First-principles data

Calculations on Pr2Zn3Ge6 (Cmcm) with r²SCAN yield an equilibrium crystal shape (ECS) elongation of 1.04, an equilibrium morphology flatness of 1.01, a Wulff area fraction of the main facet family of 29 %, an area-averaged γ of the equilibrium crystal shape (ECS) of 0.99 J m⁻², an E_form (5 nm NP) of -0.291 eV/atom and a sphericity (Wulff construction) of 0.96. Calculations on Sb4S3 (R-3m) with r2SCAN+D4 yield an equilibrium crystal shape (ECS) elongation of 1, an equilibrium morphology flatness of 2.68, a Wulff area fraction of the main facet family of 54 %, an area-averaged γ of the equilibrium crystal shape (ECS) of 0.23 J m⁻², an E_form (5 nm NP) of -0.088 eV/atom and a sphericity (Wulff construction) of 0.79. With r2SCAN+rVV10, we obtain for Hf4Al3 (P6/mmm) an equilibrium crystal shape (ECS) elongation of 1, an equilibrium morphology flatness of 1.036, a Wulff area fraction of the main facet family of 25 %, an area-averaged γ of the equilibrium crystal shape (ECS) of 2.29 J m⁻², an E_form (5 nm NP) of -0.115 eV/atom and a sphericity (Wulff construction) of 0.98. With r²SCAN, we obtain for La2MnN3 (P1) an equilibrium crystal shape (ECS) elongation of 1.06, an equilibrium morphology flatness of 1.05, a Wulff area fraction of the main facet family of 18 %, an area-averaged γ of the equilibrium crystal shape (ECS) of 1.089 J m⁻², an E_form (5 nm NP) of -1.131 eV/atom and a sphericity (Wulff construction) of 0.91. With r²SCAN, we obtain for Sc5In2Bi2 (Cmce) an equilibrium crystal shape (ECS) elongation of 1.03, an equilibrium morphology flatness of 1.385, a Wulff area fraction of the main facet family of 32 %, an area-averaged γ of the equilibrium crystal shape (ECS) of 0.94 J m⁻², an E_form (5 nm NP) of -0.479 eV/atom and a sphericity (Wulff construction) of 0.92. With r²SCAN, we obtain for Ba4Nb3O10 (I4/mmm) an equilibrium crystal shape (ECS) elongation of 1, an equilibrium morphology flatness of 2.242, a Wulff area fraction of the main facet family of 54 %, an area-averaged γ of the equilibrium crystal shape (ECS) of 0.82 J m⁻², an E_form (5 nm NP) of -2.969 eV/atom and a sphericity (Wulff construction) of 0.80. With r²SCAN, we obtain for Na2AgF4 (P21/c) an equilibrium crystal shape (ECS) elongation of 1.47, an equilibrium morphology flatness of 1.28, a Wulff area fraction of the main facet family of 37 %, an area-averaged γ of the equilibrium crystal shape (ECS) of 0.35 J m⁻², an E_form (5 nm NP) of -2.230 eV/atom and a sphericity (Wulff construction) of 0.809. With r2SCAN+rVV10, we obtain for silver indium selenide (R-3m) (remark: with most of the surface rearranged) an equilibrium crystal shape (ECS) elongation of 1, an equilibrium morphology flatness of 1.11, a Wulff area fraction of the main facet family of 47 %, an area-averaged γ of the equilibrium crystal shape (ECS) of 0.444 J m⁻² and an E_form (5 nm NP) of -0.396 eV/atom. Calculations on Ti7Sn3O20 (Cmmm) with r²SCAN yield an equilibrium crystal shape (ECS) elongation of 1.78, an equilibrium morphology flatness of 1, a Wulff area fraction of the main facet family of 35 %, an area-averaged γ of the equilibrium crystal shape (ECS) of 0.92 J m⁻², an E_form (5 nm NP) of -2.762 eV/atom and a sphericity (Wulff construction) of 0.838. Calculations on La2Y2O (P4/mmm) with r2SCAN+rVV10 yield an equilibrium crystal shape (ECS) elongation of 1.04, an equilibrium morphology flatness of 1, a Wulff area fraction of the main facet family of 30 %, an area-averaged γ of the equilibrium crystal shape (ECS) of 1.14 J m⁻², an E_form (5 nm NP) of -1.023 eV/atom and a sphericity (Wulff construction) of 0.96. Calculations on Mn2Ga5 (P4/mbm) with r²SCAN yield an equilibrium crystal shape (ECS) elongation of 1.11, an equilibrium morphology flatness of 1, a Wulff area fraction of the main facet family of 29 %, an area-averaged γ of the equilibrium crystal shape (ECS) of 1.048 J m⁻², an E_form (5 nm NP) of -0.026 eV/atom and a sphericity (Wulff construction) of 0.95. Calculations on Sr6Rh5O15 (R32) with r²SCAN yield an equilibrium crystal shape (ECS) elongation of 1.93, an equilibrium morphology flatness of 1, a Wulff area fraction of the main facet family of 64 %, an area-averaged γ of the equilibrium crystal shape (ECS) of 1.01 J m⁻² and an E_form (5 nm NP) of -1.876 eV/atom. With r²SCAN, we obtain for Ti4TaAl3 (P4/mmm) an equilibrium crystal shape (ECS) elongation of 1, an equilibrium morphology flatness of 1.03, an area-averaged γ of the equilibrium crystal shape (ECS) of 2.064 J m⁻², an E_form (5 nm NP) of -0.065 eV/atom and a sphericity (Wulff construction) of 0.94. Calculations on TaW7 (P4/mmm) with r²SCAN yield an equilibrium crystal shape (ECS) elongation of 1.01, an equilibrium morphology flatness of 1, a Wulff area fraction of the main facet family of 34 %, an area-averaged γ of the equilibrium crystal shape (ECS) of 3.62 J m⁻², an E_form (5 nm NP) of 0.400 eV/atom and a sphericity (Wulff construction) of 0.96. Calculations on TlPdF6 (P-1) with r2SCAN+rVV10 yield an equilibrium crystal shape (ECS) elongation of 1.2, an equilibrium morphology flatness of 1.11, a Wulff area fraction of the main facet family of 21 %, an area-averaged γ of the equilibrium crystal shape (ECS) of 0.52 J m⁻² and an E_form (5 nm NP) of -1.667 eV/atom. With r2SCAN+U, we obtain for beta′-MoO3 (P21/c) an equilibrium crystal shape (ECS) elongation of 1.77, an equilibrium morphology flatness of 1.04, a Wulff area fraction of the main facet family of 40 %, an area-averaged γ of the equilibrium crystal shape (ECS) of 0.35 J m⁻² and an E_form (5 nm NP) of -1.856 eV/atom. Calculations on Bi4InSe7 (P-3m1) with r2SCAN+rVV10 yield an equilibrium crystal shape (ECS) elongation of 1, an equilibrium morphology flatness of 2.52, a Wulff area fraction of the main facet family of 45 %, an area-averaged γ of the equilibrium crystal shape (ECS) of 0.28 J m⁻², an E_form (5 nm NP) of -0.365 eV/atom and a sphericity (Wulff construction) of 0.80. With r²SCAN, we obtain for Hf4NbN4 (I4/m) an equilibrium crystal shape (ECS) elongation of 1, an equilibrium morphology flatness of 1.045, a Wulff area fraction of the main facet family of 62 %, an area-averaged γ of the equilibrium crystal shape (ECS) of 1.85 J m⁻², an E_form (5 nm NP) of -1.446 eV/atom and a sphericity (Wulff construction) of 0.83. Calculations on barium digermanate (Cmce) with r²SCAN yield an equilibrium crystal shape (ECS) elongation of 1.12, an equilibrium morphology flatness of 2.22, a Wulff area fraction of the main facet family of 53 %, an area-averaged γ of the equilibrium crystal shape (ECS) of 0.62 J m⁻², an E_form (5 nm NP) of -2.165 eV/atom and a sphericity (Wulff construction) of 0.795. Calculations on SrHg2In2 (I4/mmm) with r2SCAN+rVV10 yield an equilibrium crystal shape (ECS) elongation of 1.16, an equilibrium morphology flatness of 1, an area-averaged γ of the equilibrium crystal shape (ECS) of 0.73 J m⁻², an E_form (5 nm NP) of -0.280 eV/atom and a sphericity (Wulff construction) of 0.93. With r²SCAN, we obtain for Ruddlesden-Popper Ba2ZrO4 (I4/mmm) an equilibrium crystal shape (ECS) elongation of 1, an equilibrium morphology flatness of 1.44, a Wulff area fraction of the main facet family of 40 %, an area-averaged γ of the equilibrium crystal shape (ECS) of 0.83 J m⁻², an E_form (5 nm NP) of -3.259 eV/atom and a sphericity (Wulff construction) of 0.873. With r2SCAN+rVV10, we obtain for ScZr3 (P63/mmc) an equilibrium crystal shape (ECS) elongation of 1.07, an equilibrium morphology flatness of 1, a Wulff area fraction of the main facet family of 36 %, an area-averaged γ of the equilibrium crystal shape (ECS) of 1.90 J m⁻², an E_form (5 nm NP) of 0.333 eV/atom and a sphericity (Wulff construction) of 0.97. Calculations on CeB2C2 (P4/mbm) with r²SCAN yield an equilibrium crystal shape (ECS) elongation of 1, an equilibrium morphology flatness of 1.11, a Wulff area fraction of the main facet family of 41 %, an area-averaged γ of the equilibrium crystal shape (ECS) of 1.64 J m⁻², an E_form (5 nm NP) of -0.377 eV/atom and a sphericity (Wulff construction) of 0.95. Calculations on Nb3Al2C (P4132) with r²SCAN yield an equilibrium crystal shape (ECS) elongation of 1, an equilibrium morphology flatness of 1, an area-averaged γ of the equilibrium crystal shape (ECS) of 2.459 J m⁻², an E_form (5 nm NP) of -0.276 eV/atom and a sphericity (Wulff construction) of 0.98. With r²SCAN, we obtain for Hf4MoIr3 (I4/mmm) an equilibrium crystal shape (ECS) elongation of 1, an equilibrium morphology flatness of 1.07, an area-averaged γ of the equilibrium crystal shape (ECS) of 2.27 J m⁻², an E_form (5 nm NP) of -0.560 eV/atom and a sphericity (Wulff construction) of 0.95. With r²SCAN, we obtain for Ba5Si8O21 (C2/c) (remark: with most of the surface rearranged) an equilibrium crystal shape (ECS) elongation of 1.005, an equilibrium morphology flatness of 1.25, a Wulff area fraction of the main facet family of 30 %, an area-averaged γ of the equilibrium crystal shape (ECS) of 0.96 J m⁻², an E_form (5 nm NP) of -3.065 eV/atom and a sphericity (Wulff construction) of 0.89. With r²SCAN, we obtain for Zr2ZnAl3 (R-3m) an equilibrium crystal shape (ECS) elongation of 1.05, an equilibrium morphology flatness of 1, an area-averaged γ of the equilibrium crystal shape (ECS) of 1.852 J m⁻², an E_form (5 nm NP) of -0.336 eV/atom and a sphericity (Wulff construction) of 0.97. Calculations on SrNi3 (P63/mmc) with r²SCAN yield an equilibrium crystal shape (ECS) elongation of 1, an equilibrium morphology flatness of 1.22, a Wulff area fraction of the main facet family of 37 %, an area-averaged γ of the equilibrium crystal shape (ECS) of 1.29 J m⁻², an E_form (5 nm NP) of 0.178 eV/atom and a sphericity (Wulff construction) of 0.95. Calculations on Nb5Al (Cmmm) with r²SCAN yield an equilibrium crystal shape (ECS) elongation of 1, an equilibrium morphology flatness of 1.06, a Wulff area fraction of the main facet family of 33 %, an area-averaged γ of the equilibrium crystal shape (ECS) of 2.26 J m⁻², an E_form (5 nm NP) of 0.183 eV/atom and a sphericity (Wulff construction) of 0.95. With r2SCAN+rVV10, we obtain for Hg2Cd (I4/mmm) an equilibrium crystal shape (ECS) elongation of 1.23, an equilibrium morphology flatness of 1, a Wulff area fraction of the main facet family of 36 %, an area-averaged γ of the equilibrium crystal shape (ECS) of 0.60 J m⁻², an E_form (5 nm NP) of 0.101 eV/atom and a sphericity (Wulff construction) of 0.95. Calculations on alpha-Sr2VO4 (I4/mmm) with r²SCAN yield an equilibrium crystal shape (ECS) elongation of 1, an equilibrium morphology flatness of 1.27, an area-averaged γ of the equilibrium crystal shape (ECS) of 0.94 J m⁻², an E_form (5 nm NP) of -2.942 eV/atom, a sphericity (Wulff construction) of 0.91 and an area fraction of {001} facets in the Wulff shape of 30 %. Calculations on BiCo2O6 (P-31m) with r²SCAN yield an equilibrium crystal shape (ECS) elongation of 1, an equilibrium morphology flatness of 1.52, an area-averaged γ of the equilibrium crystal shape (ECS) of 0.87 J m⁻², an E_form (5 nm NP) of -1.023 eV/atom and a sphericity (Wulff construction) of 0.91.